DFT results

clean W(110), Cl atom (bonded to 3 W of the surface) of the adsorbed product of the step AlCl3 → AlCl2* + Cl*, θ = 0.88 nm⁻²
functional: r2SCAN on r2SCAN+rVV10 geometries
remark: the product may have lower forms
Bader charge of Cl (ground state): -0.62 e
Bader charge of Cl (with the core hole, counting its charge): -0.11 e
adsorbate's gain of Bader electrons with the core hole (which overstates the charge transfer): 0.53

IrSi (space group Pnma), Cl hopping between interstitial positions, highest saddle for diffusion along [010], Cl coordinated by 3 Si and 2 Ir, host Si off lattice sites
functional: r2SCAN meta-GGA
Bader charge of Cl: -0.88 e
Bader volume of Cl: 14.6 Å³